crystal	symmetry	case	theory	E_form [eV per atom]
Hf3Sn	P6_3/mmc	-	r2SCAN	-0.25
alpha-BiNbO4	-	nonmagnetic calculation	HSE06	-2.14
SnBi3Sb6	R3m	-	optB88-vdW	0.01
zinc-blende RuC	-	nonmagnetic calculation	r²SCAN+rVV10	0.38